* Zn/Ti co-substituted wurtzite GaN with cation-site fractions of 16.7% Zn and 16.7% Ti, (0001) thin film, in-plane biaxial strain 0%, one Ga32Zn8Ti8N48 quasirandom supercell, homogeneous ferroelectric switching along the path through the planar h-BN-like configuration: r²SCAN (remark: the same calculation in r2SCAN+rVV10 missed its lab check; real films switch at far lower fields) ideal coercive field from the steepest point of the switching energy profile, forward 32.4 MV/cm, Ec (intrinsic, max. path slope, backward) 32.0 MV/cm
* Ca/Hf co-substituted wurtzite AlN with cation-site fractions of 8.33% Ca and 8.33% Hf, (0001) thin film, in-plane biaxial strain +3%, one Al40Ca4Hf4N48 quasirandom supercell, homogeneous ferroelectric switching along the path through the planar h-BN-like configuration: LDA (remark: the same calculation in r2SCAN+rVV10 missed its lab check; real films switch at far lower fields) ideal coercive field from the steepest point of the switching energy profile, forward 15.7 MV/cm, Ec (intrinsic, max. path slope, backward) 15.3 MV/cm
* Pca2₁ ZrO2 with an uncompensated oxygen-vacancy concentration of 1.56% of the O sublattice, (001) film at 0% biaxial strain (Zr32O63 cell), homogeneous reversal with exchange of polar and spacer layer roles: LDA (remark: the same calculation in r2SCAN+rVV10 missed its lab check; real films switch at far lower fields) ideal coercive field from the steepest point of the switching energy profile, forward 11.1 MV/cm, Ec (intrinsic, max. path slope, backward) 9.5 MV/cm
* Sn-alloyed polar Pca2₁ HfO2 with Sn on 6.25% of cation sites, (111) thin film, in-plane biaxial strain 0%, one Hf30Sn2O64 quasirandom supercell, homogeneous ferroelectric switching with the path passing through the tetragonal polymorph: r²SCAN (remark: the same calculation in r2SCAN+rVV10 missed its lab check; real films switch at far lower fields) ideal coercive field from the steepest point of the switching energy profile, forward 21.0 MV/cm, Ec (intrinsic, max. path slope, backward) 19.9 MV/cm
* Y/W co-substituted Pca2₁ ZrO2 (Y on 6.25% of cation sites, W on 3.12% of cation sites), zero stress, single Zr29Y2WO64 SQS, homogeneous polarization switching via Pbcm, O ions crossing the cation planes: LDA (remark: the same calculation in r2SCAN+rVV10 missed its lab check; real films switch at far lower fields) ideal coercive field from the steepest point of the switching energy profile, forward 14.7 MV/cm, Ec (intrinsic, max. path slope, backward) 14.7 MV/cm
* Pca2₁ Hf0.75Zr0.25O2 with 12.5% Sc on cation sites, compensated by vacancies on 3.12% of O sites, zero stress, single Hf21Zr7Sc4O62 SQS cell, homogeneous polarization switching with polar and spacer layers interchanged: LDA (remark: the same calculation in r2SCAN+rVV10 missed its lab check; real films switch at far lower fields) ideal coercive field from the steepest point of the switching energy profile, forward 9.9 MV/cm, Ec (intrinsic, max. path slope, backward) 3.9 MV/cm
* Pca2₁ Hf0.5Zr0.5O2 with 3.12% Ba on cation sites, compensated by vacancies on 1.56% of O sites, (111) epitaxial film, biaxial strain of 0%, alloy modelled by one Zr16Hf15BaO63 SQS, spatially uniform switching by oxygen transit through the metal planes, via Pbcm: r2SCAN+rVV10 (remark: this method missed its lab check; real films switch at far lower fields) ideal coercive field from the steepest point of the switching energy profile, forward 17.1 MV/cm, Ec (intrinsic, max. path slope, backward) 16.0 MV/cm